Computed values

With HSE06+rVV10 on r²SCAN+rVV10 geometries, we obtain for Nb single atom on defective free-standing 1H-MoSe<sub>2</sub> monolayer with a four-atom vacancy (1 Mo + 3 neighbouring Se) cut from the upper side (remark: not checked against measurements; leaving the opening costs more) a through-layer migration barrier for an atom landing on the upper face, relative to its landing site of 0.20 eV and an energy barrier for penetration through the sheet from below, measured from the landing site of 0.16 eV. Calculations on one S atom on free-standing graphene with a four-atom hole (one C and its three neighbours) with rev-vdW-DF2 on r²SCAN+rVV10 geometries (remark: r2SCAN+rVV10 missed the one such barrier measured; bonds of the sheet break open; only between two bound sites, not for getting free; leaving the opening costs more; partly strain, at r2SCAN+rVV10's lattice constant) yield an E<sub>a</sub> for sheet penetration from the landing site of 0.10 eV. Calculations on one H atom on free-standing monolayer H-phase MoS<sub>2</sub> with the closest cross-face pair of S vacancies with rev-vdW-DF2 on r²SCAN+rVV10 geometries (remark: r2SCAN+rVV10 missed the one such barrier measured; only between two bound sites, not for getting free; leaving the opening costs more; partly strain, at r2SCAN+rVV10's lattice constant) yield an E<sub>a</sub> for sheet penetration from the landing site of 0.34 eV. With HSE06+rVV10 on r²SCAN+rVV10 geometries, we obtain for one Ta atom adsorbed on 6% biaxially tensile-strained free-standing pristine monolayer 1H-WSe<sub>2</sub> (remark: not checked against measurements; a trap on the path costs more to leave) a barrier to cross the sheet from its landing position of 0.02 eV. Calculations on one Sn atom on suspended single-layer 1T-HfSe<sub>2</sub> with a closest-spaced pair of V_Se, one per face with r²SCAN+rVV10 (remark: not checked against measurements; may not be converged; the empty opening is metastable; assumes that the spin changes freely; leaving the opening costs more) yield a barrier to cross the sheet from its landing position of 0.26 eV and an energy barrier for passing through the monolayer from its lowest-energy site of 0.41 eV.